Q: What does harmonic transition-state theory on rev-vdW-DF2 give for Mo(CH2CHCHCH2)* → Mo(CH2CHCCH2)* + H* on Mo(110) (remark: this method missed its lab check on barriers; a bond is so stretched that an adsorbate may be little more than its pieces)?
A: The log10 of the reverse reaction rate per site in s⁻¹ at unit coverages and 300 °C is 4.0.

Task: estimate the harmonic transition-state theory on RPBE//rev-vdW-DF2 result for the dissociation of adsorbed SiF4 into adsorbed SiF3 and F on Mo/Si-terminated tetragonal MoSi2(110) (remark: DFT didn't follow the whole path).
Answer: log10 of the reverse reaction rate per site in s⁻¹ at unit coverages and 300 °C 2.0 and common logarithm of the reaction probability per molecule striking the surface from the gas at 300 °C -11.3